Calculated properties

Q: What does harmonic transition-state theory on rev-vdW-DF2 give for the reaction Rh(acac)(cod)* → Rh(acac)* + cod* on Rh(211) precovered with 5.6 Al per nm² (1.78 nm² cell, acac: acetylacetonate, cod: 1,5-cyclooctadiene) (remark: this method missed its lab check on clean surfaces' barriers; may be too fast, as any rise to the separated fragments isn't counted)?
A: The base-10 logarithm of the reactive sticking coefficient at 300 °C is 0.0.